First-principles data

Task: estimate the optB86b-vdW on r2SCAN geometries result for vacancy-assisted indium migration in TiN (titanium mononitride) (Fm-3m) (substitutional on the N site, paired with V_N) (remark: not checked against measurements; an upper bound; activation energies built on it missed their lab check).
Answer: Em (3D) 3.20 eV and energy of the highest solute–vacancy exchange transition state above the lowest-energy solute–vacancy pair 1.57 eV

Q: What does DFT (PBEsol) give for diffusion of zinc-site tin via zinc vacancies in zinc-blende ZnS (path: the lowest for long-range travel, charge 0) (remark: not checked against measurements)?
A: The activation energy for migration is 1.34 eV.

Task: estimate the optB86b-vdW on r2SCAN geometries result for diffusion of interstitial germanium in N2TaTi (I41/amd) (ordered phase of the alloy) (remark: not checked against measurements).
Answer: Em (3D) 1.96 eV, formation energy of the highest transition state for Ge migration, referenced to bulk Ge 11.23 eV, E_int − E_min, with E_int for the true interstitial and E_min for the lowest-energy form, on a host site 1.25 eV and activation energy for migration as a true interstitial, with no stop on a host atom's site 1.03 eV

Q: What does r2SCAN+rVV10 give for diffusion of the Ti vacancy in bulk C54 TiSi2 (remark: the same calculation in r2SCAN missed its lab check)?
A: The diffusion barrier is 3.91 eV.